First-principles data

| Compound | Space group | System | Method | Remark | Result |
|---|---|---|---|---|---|
| threefold-coordinated Si atom with three O neighbors and a dangling bond in the vicinity of the nitrided-SiO2/Si(110) interface | - | distance from interface 1 into the amorphous SiO2: 6.1 Å | TASK | one site in one model; the same calculation in HSE06 missed its lab check | effective correlation energy U (charge 0) 2.01 eV |
| polar Pca2₁ ZrO2 with cation-site Nb and anion-site N fractions of 12.5% and 6.25% respectively | - | zero external stress, single Zr28Nb4O60N4 SQS cell, concerted ferroelectric switching by O migration across the cation layers via Pbcm | DFT-LDA | not checked against measurements | switching barrier 118.2 meV per formula unit; energy of the reversed state relative to the start, with the dopants left in place 4.6 meV per formula unit; spontaneous polarization (half the charge switched along c) 65.5 μC/cm² |
| the aqueous equilibrium [Mn(H2O)6]²⁺ + C3H4N2 ⇌ [Mn(C3H4N2)(H2O)5]²⁺ + H2O | - | ligand, in any protonation state: imidazole | ωB97M-V/C-PCM//B3LYP-D4 with no outer waters | the same calculation in ωB97M-V/SMD missed its lab check | log10 of the binding constant at 25 °C 4.5 |
| CH3NHCHCH2 adsorbed on the Ni (111) facet | - | - | optB88-vdW//rev-vdW-DF2 | the same calculation in rev-vdW-DF2 missed its lab check on binding energies | harmonic free energy of adsorption at 10 Pa (200 °C) -0.15 eV; harmonic free energy of adsorption at 10 Pa (300 °C) 0.13 eV; harmonic free energy of adsorption at 10 Pa (400 °C) 0.41 eV |
| amorphous HfO2 with 6.7 OH per nm² | - | reaction O-H* + HfCp(OMe)3 → O-Hf(C5H5)(OMe)2* + MeOH (HfCp(OMe)3 = (cyclopentadienyl)trimethoxohafnium), 1.19 nm² cell | ωB97M-V//r2SCAN+rVV10 | r2SCAN+rVV10 missed its lab check on barriers; one patch of a glass that a learned potential made | activation barrier (from the adsorbed state) 0.97 eV; transition-state energy (relative to the separated reactants) -2.05 eV |
| low-density a-InGaZnO4 model with ρ = 5.24 g·cm⁻³ | - | O atom (bonded to 1 In, 1 Ga and 2 Zn at 1.98 to 2.27 Å), quenched sample no. 1, free of defects | r2SCAN with semicore states | such values missed their lab check; a learned potential made the glass | quadrupole coupling C_Q of ¹⁷O -4.26 MHz |
| polar orthorhombic (Pca21) ZrO2 with La on 6.25% of the cation sites, Y on 6.25% of the cation sites and compensating vacancies on 3.12% of the O sites | - | stress-free, one quasi-random Zr28La2Y2O62 cell | HSE06 hybrid DFT | not checked against measurements; the polar phase is strongly distorted | lattice constant a 5.266 Å; lattice constant b 5.124 Å; lattice constant c 5.160 Å |
| gaseous WCl5(NHMe) | - | name: pentachloro(methylamido)tungsten | ωB97M-V//ωB97X-D3(BJ) | not checked against measurements; far from the other functionals | vertical electron affinity 3.69 eV; adiabatic electron affinity 3.96 eV; anion vertical detachment energy 4.14 eV |
| Nd-doped, O-deficient tetragonal ZrO2 (P42/nmc) with Nd on 6.25% of cation sites and compensating vacancies on 1.56% of O sites | - | in-plane lattice fixed to the polar phase's (111) plane at 0% biaxial strain, most stable orientation of this phase, one Zr30Nd2O63 special quasirandom structure | r2SCAN+rVV10 | the tetragonal cell is distorted, and is tetragonal only on average | effective coordination number of Nd 7.9; mean bond length of Nd 2.398 Å; effective coordination number of Zr 6.6; mean bond length of Zr 2.150 Å; effective coordination number of O 3.4; mean bond length of O 2.161 Å |
| CH3F adsorbed on the Cu (111) facet | - | - | RPBE//rev-vdW-DF2 | the same calculation in rev-vdW-DF2 missed its lab check | adsorption energy (negative if bound) 0.12 eV; formation energy (against CH4(g), HF(g) and H2(g)) 1.33 eV |
| NbAl3 | I4/mmm, tetragonal | (103) surface plane, outer planes as cut: Al/Nb/Al/Al at depths of 0.0/0.6/1.2/1.7 Å, axes: 3.8 × 3.8 × 8.6 Å | RPBE//rev-vdW-DF2 | not checked against measurements | surface energy (at mid-range chemical potentials) 2.40 J/m2 |
| (001)-oriented SrVO3/P4mm-KNbO3/SrVO3 heterostructure with SrO-terminated electrodes under short-circuit boundary conditions | - | 17 cation planes thick, ending in NbO2, cubic perovskite SrVO3 strained to fit the film, abrupt single-domain model, planes counted from the interface that the polarization points away from | r2SCAN+rVV10 | not checked against measurements | out-of-plane polar cation-anion offset in cation plane 1 0.17 Å; out-of-plane polar cation-anion offset in cation plane 2 0.11 Å; out-of-plane polar cation-anion offset in cation plane 3 0.14 Å; out-of-plane polar cation-anion offset in cation plane 4 0.09 Å; out-of-plane polar cation-anion offset in cation plane 5 0.14 Å; out-of-plane polar cation-anion offset in cation plane 6 0.08 Å |
| parallel bilayer of CdI2-type ZnCl2 on H-MoTe2 in AbA BcA stacking | - | bottom-up stacking notation, uppercase anions, strained into a commensurate 1×1 cell | HSE06 on r2SCAN+rVV10 geometries | not checked against measurements | valence band maximum relative to the vacuum above (at K) -5.089 eV; share of the valence band maximum on layer 1 from the bottom 100 %; share of the valence band maximum on layer 2 from the bottom 0.00 %; conduction band minimum relative to the vacuum above (at K) -3.554 eV; share of the conduction band minimum on layer 1 from the bottom 100 %; share of the conduction band minimum on layer 2 from the bottom 0.00 % |
| amorphous Si3N4 with 4.3 NH2 and 4.3 NH per nm² | - | reaction [CH3O3S]* + Ru(tmm)(CO)3 → [CH3O3S]Ru(tmm)(CO)2* + CO (Ru(tmm)(CO)3 = tricarbonyl(trimethylenemethane)ruthenium) at a full inhibitor layer of methanesulfonic acid (bound by MeSO3H + NH2* → CH3SO3* + NH3; 3.4 per nm²), less one molecule per cell,, 1.16 nm² cell | r2SCAN+rVV10 | not checked against measurements; an unconfirmed saddle; its edge-sharing tetrahedra may be unusually reactive; one patch of a glass that a learned potential made; the slab has a lower form | transition-state energy (relative to the separated reactants) 1.27 eV; activation barrier (from the adsorbed state) 1.94 eV |
| insertion TiCl4(g) + SiCl2(g) → Ti(SiCl3)Cl3(g) | - | - | PBE0-D3(BJ)//ωB97X-D3(BJ) | the same calculation in ωB97M-V missed its lab check on activation energies; a lower saddle may exist | activation enthalpy at 298 K (from separated reactants, singlet path) -13.3 kJ/mol |
| stack of α-In2Se3 (fourfold side up), α-In2Se3 (fourfold side down) and α-In2Se3 (fourfold side down) (bottom to top) in AcBbA BaAcB AbBcA stacking | - | stacking sequence read from the bottom up, capital letters denote anions | optB86b-vdW | not checked against measurements | lattice constant (fixed at the lone layer's) 4.047 Å |
| pre-reaction complex of the gas-phase ligand exchange RuF5 + Si2H6 → RuHF4 + SiH3SiH2F | - | 2S + 1 = 4 | PW6B95-D3(BJ)//ωB97X-D3(BJ) | not checked against measurements | enthalpy at 298 K relative to the separated reactants -84.1 kJ/mol |
| reaction of adsorbed cyclo[CH(O)CHCHCHCHCH] with adsorbed O to adsorbed cyclo[CCHCH(O)CHCHCH] and OH on Rh(211) | - | - | harmonic transition-state theory on RPBE//rev-vdW-DF2 | - | log10 of the backward rate constant in s⁻¹ (300 °C, per site at unit coverages) 6.4 |
| vacancy–substitutional complex V_Te–Ta_Mo in a freestanding 2H-MoTe2 sheet | - | - | r2SCAN+rVV10 | not checked against measurements | binding energy (positive if they attract) (between neutral defects) 0.17 eV |
| K–Pb pair (neutral atoms, isolated) | - | lowest potential curve found, separated-atom asymptote set to zero | scalar-relativistic LDA | not checked against measurements | interaction energy (0.3 Å apart) 8935.4 eV; interaction energy (0.35 Å apart) 6021.9 eV; interaction energy (0.4 Å apart) 4168.8 eV; interaction energy (0.45 Å apart) 2960.5 eV; interaction energy (0.5 Å apart) 2163.1 eV; interaction energy (0.6 Å apart) 1234.6 eV |
| bond scission of adsorbed SiH3OCH3 that gives CH3O* and SiH3* on the Si-terminated (10-12) surface of NbSi2 | - | - | r2SCAN+rVV10//rev-vdW-DF2 | the same calculation in rev-vdW-DF2 missed its lab check; the barrier may be too low, as DFT didn't follow the whole path | activation barrier from the adsorbed reactant 0.27 eV; energy of the transition state relative to the gas-phase reactant -1.00 eV |
| Ir/Ir(100), single adatom at a close-packed step | - | - | transition-state theory on RPBE with r2SCAN+rVV10's prefactor | the same calculation in r2SCAN+rVV10 missed its lab check on barriers | rate per path of descending the step by a hop (25 °C) 6.2e-10 s⁻¹; rate per path of descending the step by a hop (100 °C) 1.3e-05 s⁻¹; rate per path of descending the step by a hop (250 °C) 1.2 s⁻¹; rate per path of descending the step by a hop (400 °C) 630 s⁻¹ |
| HCl/anatase-TiO2(101) (coverage 1.7 nm⁻², clean starting surface) | - | cell area 1.16 nm² | r2SCAN+rVV10 | - | highest occupied level of the slab (relative to vacuum) -8.02 eV; lowest unoccupied level of the slab (relative to vacuum) -5.44 eV |
| fluorinated m-ZrO2(-111) with 18.0 F/nm² | - | reaction Zr* + F* + HNMe2(g) → Zr(NMe2)* + HF(g) at a top Zr atom (originally bonded to already come out onto the surface, 6.4 Å from its site, and has 6 F), for a reconstructed variant of the surface, lateral cell area 1.33 nm² | ωB97M-V//r2SCAN+rVV10 | not checked against measurements; includes a rearrangement of the surface; the surface has many rebuilt forms, and lower ones may exist; the surface is metastable, as it has a lower form | reaction energy of the ligand's uptake 0.69 eV |
| intergranular self-diffusion in fcc aluminum along the (114)[1-10] symmetric tilt boundary (Σ = 9) | - | - | r2SCAN meta-GGA | this method missed its lab check | activation energy including any defect formation (along [1-10]) 0.61 eV; activation energy including any defect formation (along [22-1]) 1.28 eV; activation energy in the easiest direction minus the bulk's -0.90 eV |
| amorphous multicomponent oxide with In, Ga and Zn cations in a mole ratio of 2:1:2 | - | O atom (bonded to 2 In and 2 Zn; 3.17 Å from the defect) at an O vacancy (charge +2; the missing O was bonded to 2 In and 2 Zn; nearest metals In at 2.4 Å, Zn at 2.7 Å, In at 2.8 Å, Zn at 3.2 Å and In at 3.6 Å) | r2SCAN meta-GGA | not checked against measurements; a learned potential made the glass; includes a lasting rearrangement of the glass; without the cell's charged background, about 0.2 eV higher per unit of positive charge; with the core hole its sign may differ | initial-state O 1s binding-energy shift (relative to its element's mean in the defect-free film) 0.33 eV; initial-state O 1s binding-energy shift (relative to the same atom without the defect) 0.27 eV |
| polar dissociation of an isolated MnO3Cl molecule to MnO2Cl⁺ and O⁻ by electron impact | - | - | r2SCAN-D4//ωB97X-D3(BJ) | not checked against measurements; the double hybrid and the other functionals disagree | thermochemical threshold energy at 0 K 13.08 eV |
| diamond cubic Si | - | iron–hydrogen defect pair (Fe_i–H_i), overall spin moment 3 μB when the defect charge is +2, 2 μB when it is +1, metastable arrangement when it is +2 | r2SCAN meta-GGA | one charge would lose its carrier to a band; such barriers missed their lab check, and real ones can be far lower | classical capture barrier from the configuration-coordinate curves (hole capture at charge +1) 0.46 eV |
| h-BN | P63/mmc, hexagonal | boron-site lead (PbB) | DD-RSH-CAM | a charge may not be stable; this method missed its lab check | lowest stable charge -2 e |
| gas-phase DEA pathway from ZrCl(NH2) to the fragment anion NH2⁻ and its neutral counterpart ZrCl | - | - | CCSD(T)//ωB97X-D3(BJ) | not checked against measurements; a ground state's spin is unsure | thermochemical threshold energy at 0 K 3.86 eV |
| Ti–N bond cleavage in Ti(OH)3-NHTi(OH)3 (a cluster model of the oxidized titanium nitride surface) by Cl⁻ in aqueous solution | - | 1 M etchant, 3 more waters treated explicitly, bond from the metal to the incoming group forms first | LC-ωPBE-D3(BJ)/SMD//B3LYP-D4 | this method missed its lab check; includes the metal's uptake of water; the metal may hold too few waters; forms with a further bridge, which can be much lower, were left out | Gibbs energy of the product complex relative to the separated reactants (25 °C) -61.3 kJ/mol |
| Ru–Sn pair (neutral atoms, isolated) | - | lowest-lying state found, classical elastic scattering, repulsive part of the interaction, Ru initially at rest, vs. Sn lab kinetic energy | scalar-relativistic r2SCAN | not checked against measurements | nuclear stopping cross section (at 217 eV) 570 eV Å²; nuclear stopping cross section (at 652 eV) 1100 eV Å²; nuclear stopping cross section (at 2175 eV) 2040 eV Å²; nuclear stopping cross section (at 6524 eV) 3370 eV Å² |